Within transition-state theory on r2SCAN+rVV10, tricarbonyl(cycloheptatriene)molybdenum adsorbed on a full inhibitor layer of bis(dimethylamino)dimethylsilane (bound by SiMe2(NMe2)2 → SiC4H12N* + C2H6N*; 1.1 per nm²), less one molecule per cell, on bare TiN(100) (1.78 nm² cell) (remark: not checked against measurements; with estimated vibrations) is found to have a Arrhenius activation energy of molecular desorption (250 °C) of 2.20 eV, a log10 of the prefactor of molecular desorption in s⁻¹ (250 °C) of 20.2, a log10 of the rate constant of molecular desorption in s⁻¹ (150 °C) of -6.0, a log10 of the rate constant of molecular desorption in s⁻¹ (250 °C) of -0.9 and a log10 of the rate constant of molecular desorption in s⁻¹ (350 °C) of 2.4.